Relaxed structures from a DFT study of the etch step (*N)2(*NH)SiH + HF(g) + H2O(g) → (*N)2SiHF···*NH2 + H2O(g) (HF adding across the Si-N back bond (to *NH), with H2O as the proton's relay) on β-Si3N4(0001) with 6.0 Si-H and 6.0 NH per nm²

They can include metastable forms, forms that only their symmetry keeps from distorting, and reference structures, such as a clean host or a free molecule. Many lattices were held, and may come from another functional. Learned potentials proposed many of the starting structures, and made any amorphous part.

A slab (1 F, 39 H, 60 N, 1 O and 45 Si atoms), relaxed in r2SCAN+rVV10 with the first 60 atoms held:
146
Lattice="13.1581 0 0 -6.5791 11.3953 0 0 0 22.5" pbc="T T F"
H 10.907 0.976 6
H 6.859 1.361 6
H 1.971 1.461 6
H 4.328 4.775 6
H 0.28 5.159 6
H 8.55 5.26 6
H -2.251 8.573 6
H 6.859 8.958 6
H 1.971 9.058 6
H 4.546 1.866 6.36
H -0.657 2.727 6.36
H 9.269 3.005 6.359
H -2.033 5.664 6.36
H 5.922 6.525 6.36
H 2.689 6.803 6.359
H 4.546 9.463 6.36
H -0.657 10.323 6.36
H -3.89 10.602 6.359
N 8.772 0 7.197
Si 10.487 0.212 7.197
Si 7.731 1.379 7.197
Si 1.52 2.207 7.197
N -0.203 2.392 7.197
N 4.609 2.426 7.197
N 8.752 2.779 7.197
N 2.193 3.798 7.197
Si 3.908 4.011 7.197
Si 1.152 5.177 7.197
Si 8.099 6.006 7.197
N -1.97 6.225 7.197
N 6.376 6.191 7.197
N 2.173 6.577 7.197
N -4.386 7.597 7.197
Si -2.672 7.809 7.197
Si 7.731 8.975 7.197
Si 1.52 9.804 7.197
N -0.203 9.989 7.197
N 4.609 10.023 7.197
N -4.406 10.375 7.197
N 4.386 0 8.649
N 10.985 1.02 8.649
N 1.97 1.372 8.649
N 6.783 1.406 8.649
Si 5.059 1.591 8.649
Si -1.152 2.42 8.649
Si 9.251 3.586 8.649
N -2.193 3.799 8.649
N 4.406 4.818 8.649
N 0.203 5.205 8.649
N 8.549 5.171 8.649
Si -1.52 5.389 8.649
Si 5.427 6.218 8.649
Si 2.672 7.384 8.649
N 4.386 7.597 8.649
N -2.173 8.617 8.649
N 1.97 8.969 8.649
N 6.782 9.003 8.649
Si 5.059 9.188 8.649
Si -1.152 10.017 8.649
Si -3.908 11.183 8.649
Si 10.482 0.191 10.081
Si 7.739 1.379 10.09
Si 1.52 2.194 10.135
N -0.217 2.396 10.098
N 4.615 2.412 10.101
N 8.767 2.784 10.102
N 2.198 3.788 10.098
Si 3.909 3.999 10.088
Si 1.169 5.168 10.089
Si 8.094 6.013 10.091
N -1.955 6.21 10.109
N 6.371 6.201 10.095
N 2.175 6.587 10.103
N -4.382 7.6 10.11
Si -2.667 7.8 10.095
Si 7.745 8.99 10.09
Si 1.501 9.805 10.094
N -0.226 9.992 10.107
N 4.617 10.009 10.104
N -4.403 10.4 10.111
N 2.192 11.389 10.103
N 10.953 1.014 11.522
N 6.788 1.369 11.52
Si -1.195 2.392 11.506
N 4.394 4.841 11.505
N 0.223 5.137 11.536
N 8.574 5.181 11.525
N -2.197 8.618 11.534
N 1.977 8.985 11.531
N 6.791 8.972 11.525
N 1.922 1.398 11.602
Si 5.074 1.596 11.568
Si 9.24 3.592 11.567
Si -1.485 5.386 11.568
Si 5.426 6.215 11.554
Si 2.666 7.402 11.563
Si 5.077 9.189 11.571
Si -1.178 10.014 11.57
Si -3.951 11.227 11.593
N 4.365 0.009 11.698
N -2.182 3.792 11.694
N 4.388 7.601 11.673
N 4.693 2.544 12.942
N 8.696 2.728 12.944
N 6.445 6.166 12.937
N 4.612 10.107 12.945
Si 10.432 0.244 12.997
Si 7.683 1.342 12.999
N -0.19 2.247 13
Si 3.931 4.076 12.979
Si 1.162 5.142 12.998
Si 8.145 5.971 13.004
N -1.939 6.284 12.955
N 2.114 6.558 12.952
Si -2.664 7.835 13.004
Si 7.706 8.884 12.986
Si 1.54 9.778 13.008
N -0.163 9.953 12.953
N -4.477 10.302 12.97
N 2.237 3.812 13.089
N -4.363 7.562 13.149
N 2.165 11.382 13.138
Si 1.702 2.185 13.278
H -0.424 1.352 13.474
H -0.519 2.93 13.687
H -3.824 10.402 13.741
H 4.596 1.989 13.784
H 9.174 2.976 13.801
H -1.95 5.746 13.813
H 5.98 6.444 13.792
H 2.614 6.799 13.799
H 4.777 9.655 13.837
H -0.612 10.279 13.801
H 2.629 1.201 13.884
H 10.879 1.066 14.136
H 4.376 4.88 14.139
H 0.229 5.094 14.148
H 6.776 8.871 14.135
H 6.78 1.357 14.167
H 8.578 5.163 14.163
H -2.213 8.625 14.17
H 1.985 8.988 14.173
H -5.885 11.011 14.455
F 1.166 2.421 14.935
O -0.001 0.044 14.98
H 0.448 0.814 15.37

A slab (1 F, 39 H, 60 N, 1 O and 45 Si atoms), relaxed in r2SCAN+rVV10 with the first 60 atoms held:
146
Lattice="13.1581 0 0 -6.5791 11.3953 0 0 0 22.5" pbc="T T F"
H 10.907 0.976 6
H 6.859 1.361 6
H 1.971 1.461 6
H 4.328 4.775 6
H 0.28 5.159 6
H 8.55 5.26 6
H -2.251 8.573 6
H 6.859 8.958 6
H 1.971 9.058 6
H 4.546 1.866 6.36
H -0.657 2.727 6.36
H 9.269 3.005 6.359
H -2.033 5.664 6.36
H 5.922 6.525 6.36
H 2.689 6.803 6.359
H 4.546 9.463 6.36
H -0.657 10.323 6.36
H -3.89 10.602 6.359
N 8.772 0 7.197
Si 10.487 0.212 7.197
Si 7.731 1.379 7.197
Si 1.52 2.207 7.197
N -0.203 2.392 7.197
N 4.609 2.426 7.197
N 8.752 2.779 7.197
N 2.193 3.798 7.197
Si 3.908 4.011 7.197
Si 1.152 5.177 7.197
Si 8.099 6.006 7.197
N -1.97 6.225 7.197
N 6.376 6.191 7.197
N 2.173 6.577 7.197
N -4.386 7.597 7.197
Si -2.672 7.809 7.197
Si 7.731 8.975 7.197
Si 1.52 9.804 7.197
N -0.203 9.989 7.197
N 4.609 10.023 7.197
N -4.406 10.375 7.197
N 4.386 0 8.649
N 10.985 1.02 8.649
N 1.97 1.372 8.649
N 6.783 1.406 8.649
Si 5.059 1.591 8.649
Si -1.152 2.42 8.649
Si 9.251 3.586 8.649
N -2.193 3.799 8.649
N 4.406 4.818 8.649
N 0.203 5.205 8.649
N 8.549 5.171 8.649
Si -1.52 5.389 8.649
Si 5.427 6.218 8.649
Si 2.672 7.384 8.649
N 4.386 7.597 8.649
N -2.173 8.617 8.649
N 1.97 8.969 8.649
N 6.782 9.003 8.649
Si 5.059 9.188 8.649
Si -1.152 10.017 8.649
Si -3.908 11.183 8.649
N 8.771 0 10.109
Si 10.487 0.202 10.09
Si 7.737 1.385 10.094
Si 1.509 2.211 10.091
N -0.218 2.391 10.102
N 4.615 2.412 10.103
N 8.759 2.789 10.101
N 2.195 3.797 10.108
Si 3.91 4.001 10.094
Si 1.162 5.183 10.094
Si 8.088 6.008 10.094
N -1.964 6.21 10.104
N 6.361 6.197 10.103
N 2.185 6.589 10.104
N 8.77 7.597 10.11
Si -2.671 7.796 10.092
Si 7.741 8.984 10.091
Si 1.509 9.809 10.093
N -0.22 9.988 10.105
N 4.617 10.011 10.104
N -4.397 10.388 10.103
N 10.966 1.018 11.527
N 1.985 1.388 11.528
N 6.786 1.384 11.531
N 4.388 4.826 11.53
N 0.215 5.184 11.53
N 8.561 5.183 11.53
N -2.198 8.614 11.533
N 1.983 8.988 11.533
N 6.794 9.001 11.532
Si 5.071 1.589 11.569
Si -1.155 2.404 11.572
Si 9.245 3.596 11.565
Si -1.499 5.381 11.565
Si 5.419 6.21 11.569
Si 2.664 7.399 11.569
Si 5.08 9.198 11.574
Si -1.166 9.998 11.567
Si -3.922 11.197 11.571
N 10.965 3.794 11.672
N 4.387 7.609 11.693
N -2.198 11.39 11.691
N -0.14 2.358 12.948
N 8.705 2.732 12.948
N 6.441 6.17 12.948
Si 10.446 0.27 12.994
Si 7.692 1.35 13.005
Si 1.562 2.213 12.994
N 4.604 2.495 12.951
Si 3.898 4.058 13.005
Si 1.118 5.15 13.011
Si 8.144 5.985 13.006
N -1.963 6.277 12.954
N 2.118 6.544 12.95
Si -2.669 7.831 13.004
Si 7.707 8.918 12.999
Si 1.544 9.787 13.003
N -0.158 9.945 12.956
N 4.624 10.106 12.984
N -4.471 10.341 12.975
N 2.198 3.807 13.146
N -4.371 7.585 13.149
N 2.175 11.386 13.145
H 4.337 9.482 13.733
H -3.796 10.411 13.731
H 4.539 1.94 13.796
H -0.577 2.613 13.834
H 9.222 2.955 13.791
H -1.979 5.729 13.806
H 5.984 6.474 13.799
H 2.613 6.783 13.801
H -0.61 10.27 13.802
H 10.897 1.074 14.144
H 2.039 1.413 14.146
H 6.777 8.894 14.144
H 6.778 1.363 14.166
H 4.371 4.843 14.165
H 0.209 5.163 14.172
H 8.582 5.184 14.167
H -2.211 8.63 14.164
H 2.012 8.994 14.163
H 5.979 10.947 14.579
H 0.829 0.023 14.73
O 6.584 11.334 15.235
H -0.412 1.367 15.619
F -0.631 2.3 15.789
